Formula & Space group & Case & Method & Remark & Surface energy [J/m^2] \\
\hline
Zn$_{3}$Pt$_{2}$La$_{3}$ & Cmcm, orthorhombic & (001) surface & r²SCAN & - & 0.91 \\
ordered Mg$_{0.5}$Zn$_{0.5}$Ag & Fm$\bar{3}$m, cubic & (331) surface & r2SCAN+rVV10 & perhaps lowered by a distortion & 1.28 \\
Bi$_{5}$InCd$_{2}$ & Cm, monoclinic & (110) surface & RPBE & perhaps lowered by a distortion & 0.17 \\
BiSnKCs & Pbcm, orthorhombic & (120) surface & r2SCAN+rVV10 & - & 0.36 \\